When Nb<sub>2</sub>TaZr [#123] is calculated with r2SCAN, the enthalpy of formation is 0.07 eV per atom.
When tellurium-site sulfur (3-fold site) in AgTe<sub>3</sub>I [#53] (1 in 24) is calculated with mBEEF (remark: doubtful: it includes the strain energy of another functional's geometry), the substitution energy E<sub>sub</sub> is 0.18 eV.
We ran r2SCAN+SOC on a neutral hafnium vacancy in NiNbHfSi<sub>2</sub> [#12] (30-atom cell) and found that its DOS near E<sub>F</sub> (about ±0.4 eV) is 0.474 states/eV per atom.
We ran PBEsol on a neutral Ni vacancy in TiCo2NiSi2 [P21/m] (24-atom cell) and found that its DOS near E<sub>F</sub> (about ±0.4 eV) is 0.651 states/eV per atom.